Calculated properties

Crystal, System, Theory, Remark, Result
clean copper (111) surface, "reaction C4H10N* → C4H9* + HN* at a full inhibitor layer of butylamine (bound by BuNH2 → C4H10N* + ½ H2; 6.1 per nm²), 1.48 nm² cell", rev-vdW-DF2//r2SCAN+rVV10, r2SCAN+rVV10 missed its lab check on layers' densities and losses; the products may lie far above their lowest places, ΔE_rxn to the adsorbed products 1.61 eV
bare Mo(110), "reaction MoCl5 → MoCl4* + Cl* at a full inhibitor layer of p-toluidine (bound by toluidine → C7H8N* + ½ H2; 2.0 per nm²), less one molecule per cell,, 1.54 nm² cell", optB88-vdW//r2SCAN+rVV10, not checked against measurements; other bonds change too, "ΔE, separated reactants → adsorbed products -7.24 eV"
the reaction CH3CH2O* → CH3CHO* + H* on W(110), -, r2SCAN+rVV10//rev-vdW-DF2, not checked against measurements, "surface reaction energy ΔE, each adsorbate in its own cell -0.48 eV"
conversion of adsorbed TiF4 and adsorbed AlCl3 into adsorbed AlCl3F and adsorbed TiF3 on Al-terminated Al3Ti(110), -, optB88-vdW//rev-vdW-DF2, this method puts whole depositions too far uphill, "surface reaction energy ΔE, each adsorbate in its own cell 0.88 eV"
the reaction CHOH* → COH* + H* on Si-terminated NbSi2(10-12), -, r2SCAN+rVV10//rev-vdW-DF2, not checked against measurements; the surface itself rearranges, "surface reaction energy ΔE, each adsorbate in its own cell -0.05 eV"
methylated silica glass (SiCOH) with three Si atoms for every two methyl groups (simulation cell Si27C18O45H54), "reaction Si-CH3 + H2 → Si-H + CH4 of one molecule with one Si-CH3 bond, lowest found in a search over such bonds", r2SCAN on r2SCAN+rVV10 geometries, the same calculation in r2SCAN+rVV10 missed its lab check on reaction energies; the glass is a bond-switching model, "reaction energy (relative to the gas-phase molecule and pristine glass, by-product in the gas phase, negative if exothermic) -0.32 eV"
reaction Ru(CH3C(O)CC(CH3)O)(acac)2* → Ru(acac)2* + CH3C(O)CC(CH3)O* on Al-terminated RuAl(100), acac: acetylacetonate, optB88-vdW//rev-vdW-DF2, "this method puts whole depositions too far uphill; close to its periodic image, so may depend on the cell's size", "surface reaction energy ΔE, each adsorbate in its own cell -1.78 eV"
rebonded SB steps on clean Si(001)-(2×1), "reaction Si3H8(g) → SiH(SiH3)2* + H* (dissociative adsorption) at two neighbouring rebonded atoms at a step's foot (bare Si and bare Si), 4.73 nm² cell", r2SCAN+rVV10, "not checked against measurements; a structure isn't fully relaxed; other bonds change too; the steps were kept buckled, though a level form with spins is lower in some methods", ΔE_rxn from the separated reactants to the product -2.87 eV
Si0.5Ge0.5(100)-(2×1) slab with every dimer atom bonded to a single F, "etch step (*Si)SiF3 + *Ge-F → *Si + *Ge + SiF4(g) (SiF4 leaving, with a neighbour's F; once the site has reacted with 2 F2), at a site where one Si atom starts bonded to F at 1.56, F at 1.59, F at 1.60, Si at 2.34 Å, 1.22 nm² cell", rev-vdW-DF2//r2SCAN+rVV10, not checked against measurements; one random arrangement of the alloy, "reaction energy (to separated products), optimal site found -0.24 eV; energy of reaction to the adsorbed products, desorption energy not included -0.50 eV"
elementary step CH3NC* + * → CH2NC* + H* on Rh(111), -, optB88-vdW//rev-vdW-DF2, not checked against measurements, "surface reaction energy ΔE, each adsorbate in its own cell 0.24 eV"
surface reaction CH3OH* → CH3O* + H* on the Al-terminated γ-TiAl(110) surface, -, r2SCAN+rVV10//rev-vdW-DF2, not checked against measurements; the slab's lower magnetic state isn't used, "surface reaction energy ΔE, each adsorbate in its own cell -1.26 eV"
breakdown of CHC already adsorbed on Si-terminated TaSi2(10-12) into CH* and adsorbed C, -, rev-vdW-DF2, not checked against measurements; the surface itself rearranges, "surface reaction energy ΔE, each adsorbate in its own cell 0.45 eV"